1. orthorhombic Hf2 O8 V1 Zr1 (Cmmm), under biaxial strain of -1.2% in the (001) plane: vdW-DF net magnetic moment 0.08 μB per atom
2. trigonal lithium hexafluorozirconate, under biaxial strain of -1% in the (0001) plane: DFT (PBEsol) lattice constant a 4.923 Å, lattice constant c 4.672 Å, density 3.710 g/cm³, mean distance to the nearest neighbour 2.007 Å, shortest distance from F to its first shell of neighbours 2.005 Å, longest distance from F to its first shell of neighbours 2.017 Å [observed: unstrained Li2ZrF6 (P-31m): a = 4.98, c = 4.66 Å]
3. trigonal S2 Te1 Zn3 (P3m1): optB88-vdW computed band gap 0.26 eV
4. Zr2SnSiO8 (I-4m2): CHGNet 0.3.0+D3(BJ) (machine-learned potential) volume 12.4 Å³ per atom